{"formula": "CH₃C(O)O* on Ir(211)", "xc": "rev-vdW-DF2", "shortest O–Ir bond length between adsorbate and surface [Å]": 2.05, "longest carbon-hydrogen bond length in the adsorbate [Å]": 1.10, "internal C-C bond length of the adsorbate [Å]": 1.50, "carbon–oxygen bond length in the adsorbate [Å]": 1.28}